compound; case; method; remark; mean effective co-ordination number of gadolinium; mean Gd–ligand bond length [Å]; mean QTAIM charge of Gd [e]; d_min(Gd–Gd) [Å]; shortest Gd–V_O distance [Å]; average change in host bond vectors far from the dopant sites [Å]
m-ZrO2 (111) slab in vacuum (P21/c, 6 cation layers); Zr-site Gd doping in the outermost metal layer, 2 Gd and 1 vacant O site per 49 Å² of film, uncapped; r²SCAN+rVV10; not checked against measurements; 5.5; 2.313; 2.14; 3.69; 1.93; 0.01